Computed values

formula	symmetry	case	functional	remark	substitution energy E_sub [eV]
rhombohedral Na₂LiScCl₆	R3	Sr replacing Na (Sr_Na) (site 2 of 2), 1 out of 6	GGA-PBEsol	-	-0.53
orthorhombic Sr₂MgCu₃As₄	C222	Au replacing Cu (Au_Cu) (5-fold site), 1 out of 9	r2SCAN+rVV10	doubtful: it includes the strain energy of another functional's geometry	0.35